Simulation summary

crystal & space group & system & theory & remark & top zone-centre optical mode [cm⁻¹] \\
\hline
V2GaC & R3m & - & HSE06 & without LO-TO splitting & 710 \\
Au2AgZn & P4/mmm & at p = 3 GPa & HISS & without LO-TO splitting & 178 \\
CsYBiH & P3m1 & - & PBEsol & without LO-TO splitting & 1239 \\
TiPtO4 & I4_1md & - & r2SCAN & without LO-TO splitting & 772 \\
HfReSn2S8 & C2/m & - & r2SCAN & without LO-TO splitting & 357 \\
RuNiGaSi & Pmmm & - & HSE06 & without LO-TO splitting & 336 \\
Ta3NbAsBi3 & Cm & - & PET-OMAD-S (machine-learned potential) & without LO-TO splitting & 274 \\
Sr2AgAuCu2Si4 & C222 & - & PBEsol & without LO-TO splitting & 378 \\